DFT results

When triclinic V₂HgCdO₆ (space group P1, no. 1) is calculated with HSE06+D3(BJ) (remark: doubtful), the directionally averaged hole effective mass (harmonic mean) is 0.479 m_0.
When tetragonal SnMg₃Se₄ (space group I4̄2m, no. 121) is calculated with MS0, the directionally averaged hole effective mass (harmonic mean) is 0.748 m_0.
We ran mBJ on monoclinic NbTaBiAlO₈ (space group P2, no. 3) and found that its directionally averaged hole effective mass (harmonic mean) is 1.140 m_0 and its median energy of optical excitations is 7.782 eV.
We ran PBEsol on orthorhombic MgFr₂S₂ (space group Ibam, no. 72) and found that its directionally averaged hole effective mass (harmonic mean) is 1.361 m_0.
We ran HSE06 on RbLiH2Br4 (space group I222) and found that its directionally averaged hole effective mass (harmonic mean) is 1.540 m_0.
When orthorhombic Ag₂SiTe₃ (space group Cmc2₁, no. 36) is calculated with r2SCAN+D3(BJ)+SOC (remark: doubtful), the directionally averaged hole effective mass (harmonic mean) is 0.178 m_0.
We ran r2SCAN on monoclinic La₄H₃F₉ (space group Cm, no. 8) (remark: doubtful) and found that its directionally averaged hole effective mass (harmonic mean) is 4.647 m_0.
When monoclinic GeGaF₅ (space group C2/c, no. 15) is calculated with r2SCAN (remark: doubtful), the directionally averaged hole effective mass (harmonic mean) is 8.308 m_0.
When monoclinic Ge₂Sn₄S₄TeSe (space group Cm, no. 8) is calculated with r2SCAN, the directionally averaged hole effective mass (harmonic mean) is 0.265 m_0.
When a sheet of tetragonal MoCu₂Se₄ (space group I4̄2m, no. 121) (3 layers) is calculated with r2SCAN+rVV10, the directionally averaged hole effective mass (harmonic mean) is 0.612 m_0.
When monoclinic Tl₄SrBaO₄ (space group P2/m, no. 10) is calculated with r2SCAN+D4, the directionally averaged hole effective mass (harmonic mean) is 0.617 m_0.
We ran TM on Bi2S2Se (space group Immm) and found that its directionally averaged hole effective mass (harmonic mean) is 0.255 m_0.
We ran r2SCAN on monoclinic PtPd₃O₂Cl₄ (space group C2/m, no. 12) and found that its directionally averaged hole effective mass (harmonic mean) is 1.696 m_0 and its ΔH_mix relative to Pd₂OCl₂ (I41/amd) and Pt₂OCl₂ (I41/amd) is -2.411 meV/atom.
When monoclinic Be₂Si₂AsP₃ (space group Pm, no. 6) is calculated with rSCAN (remark: doubtful: the gap is so narrow that the bands may be inverted), the directionally averaged hole effective mass (harmonic mean) is 0.417 m_0.
When monoclinic Ag₂GeS₃ (space group P2₁/c, no. 14) is calculated with PBEsol (remark: doubtful), the directionally averaged hole effective mass (harmonic mean) is 0.644 m_0.
We ran HSE06 on orthorhombic AuKRbAs (space group Ama2, no. 40) (remark: doubtful) and found that its directionally averaged hole effective mass (harmonic mean) is 1.707 m_0.
When monoclinic Al₂Ga₃P₂Sb₃ (space group Cm, no. 8) is calculated with PBEsol, the directionally averaged hole effective mass (harmonic mean) is 0.241 m_0, the Hill shear modulus is 36.56 GPa, the modulus of elasticity (Hill average) is 92.13 GPa, the polycrystalline Poisson's ratio ν (Hill average) is 0.260 and the Vickers hardness HV from an empirical formula is 5.521 GPa.
We ran rev-vdW-DF2 on orthorhombic Sn₅Mg₃O₈ (space group Cmm2, no. 35) and found that its directionally averaged hole effective mass (harmonic mean) is 0.656 m_0.
When monoclinic Pb₈Se₃Te₄S (space group Pm, no. 6) is calculated with r2SCAN, the directionally averaged hole effective mass (harmonic mean) is 0.137 m_0, the median energy of optical excitations is 2.603 eV and the ΔH_mix relative to Pb₈Se₃Te₅ (P2/m) and Pb₈Se₃S₅ (P2/m) is 14.37 meV/atom.
We ran PBEsol on triclinic GaRbF₃ (space group P1̄, no. 2) (remark: doubtful) and found that its directionally averaged hole effective mass (harmonic mean) is 5.111 m_0.
We ran MGGAC on monoclinic GaZnMgPN₄ (space group Pc, no. 7) and found that its directionally averaged hole effective mass (harmonic mean) is 1.344 m_0.
When monoclinic Lu₂S₃O (space group Cm, no. 8) is calculated with r2SCAN+D4, the directionally averaged hole effective mass (harmonic mean) is 0.955 m_0 and the ΔH_mix relative to LuO₂ (C2/m) and LuS₂ (C2/m) is 122.0 meV/atom.
When Sr2LaTaO6 (space group C2/m) is calculated with WC, the directionally averaged hole effective mass (harmonic mean) is 2.961 m_0.
When monoclinic Sn₂SiTe₂SeS (space group Cm, no. 8) is calculated with r2SCAN, the directionally averaged hole effective mass (harmonic mean) is 0.177 m_0.